DFT results

Q: What does r2SCAN meta-GGA give for BaRu2Sb2 (I4/mmm) (no spin)?
A: The ρ is 7.86 g cm⁻³, the E_coh is 4.47 eV per atom and the DOS(EF) is 0.32 per eV per atom.

Q: What does r2SCAN meta-GGA give for MgNiSn (Pnma)?
A: The E_form is -0.3 eV per atom.

Q: What does r²SCAN with independent particles and HSE06's gap, at long wavelengths give for BaZnBr4 (I4_1/a) (gap: HSE06, wavelength: 589, thickness: 500)?
A: The static refractive index in the independent-particle approximation is 1.84 and the independent-particle birefringence Δn in the long-wavelength limit is 0.011.

Task: estimate the GGA-PBE result for the (10-10) surface plane of C14 Laves phase ThTc2.
Answer: work function 3.0 eV